Simulation summary

Crystal & Space group & Method & Remark & Calculated bandgap energy [eV] \\
\hline
Sr$_{2}$Nd$_{2}$O$_{5}$ & Cmcm & r²SCAN & 4f levels left out & 3.44 \\
ZnAs$_{2}$O$_{4}$ & P4$_{2}$/mbc & HSE & - & 4.18 \\
Li$_{3}$TlCd$_{6}$In$_{2}$Te$_{4}$Se$_{8}$ & P$\bar{4}$ & G0W0 with spin-orbit coupling & - & 1.59 \\
Sr$_{3}$MgCdAs$_{2}$Se$_{2}$ & R3m & DD-RSH-CAM with spin-orbit coupling & - & 2.17 \\
Ba10CuB5N12 & P4/mmm & HSE06 with spin-orbit coupling & - & 1.80 \\
Ag$_{2}$CdGeSe$_{2}$S$_{2}$ & Fmm2 & an optimally tuned hybrid with spin-orbit coupling & - & 1.44 \\
Ge4Se & Cmcm & HSE & - & 0.00 \\
MgRu$_{3}$Os$_{3}$Al$_{2}$Si$_{7}$ & P$\bar{1}$ & HSE & - & 0.88 \\
ZnSnF$_{6}$ & R$\bar{3}$ & r²SCAN & - & 4.65 \\
RbGaGe$_{4}$Se$_{10}$ & I$\bar{4}$ & HSE & - & 2.71 \\
Ni$_{5}$CuGe$_{3}$ & P6$_{3}$/mcm & r²SCAN & - & 0.00 \\
RbReO$_{3}$S & P2$_{1}$/c & HSE & - & 3.87 \\
Na$_{2}$MgCl$_{4}$ & Pbam & HSE & - & 6.48 \\
Tl$_{4}$HfS$_{4}$ & P$\bar{1}$ & HSE & - & 2.07 \\
CaTeO3 & Pca21 & HSE & - & 4.80 \\
K$_{7}$Cu$_{6}$Au$_{22}$ & C2/m & r²SCAN & - & 0.00 \\